Ge(111), with one H on each top Ge atom, etch step (*Ge)SiBr3 + HF(g) + H2O(g) → *GeH + H2O(g) + SiBr3F(g) (HF breaking the last Si-Ge back bond, with H2O as the proton's relay), 1.25 nm² cell; rev-vdW-DF2//r²SCAN+rVV10 (remark: not checked against measurements); total adsorption energy of the two co-adsorbed reactants (negative for exothermic adsorption) -0.77 eV; ΔE_rxn with reactants and products at infinite separation -0.51 eV; relative energy of the adsorbed product state (separated reactants = 0) -0.97 eV; E(both gaseous products desorbed) − E(both adsorbed) 0.46 eV
β-Si3N4(0001) with 6.0 NH2 and 6.0 NH per nm², reaction N-Zr(C5H5)(NMe2)2* + NH3 + NH3 → N-Zr(C5H5)(NH2)(NMe2)* + HNMe2 + NH3 (co-reactant's ligand exchange; following N-H* + ZrCp(NMe2)3 → N-Zr(C5H5)(NMe2)2* + HNMe2; the grafted Zr is bonded to one NH of the surface), 1.50 nm² cell; rev-vdW-DF2//r²SCAN+rVV10 (remark: not checked against measurements); E_coads of both molecules prior to reaction, negative for binding -0.58 eV; reaction energy with reactants and products at infinite separation 0.23 eV; net energy change from isolated reactants to isolated products at the most favorable site examined -0.06 eV; relative energy of the adsorbed product state before desorption (separated reactants = 0) -0.29 eV; desorption energy of both products into the gas phase 0.52 eV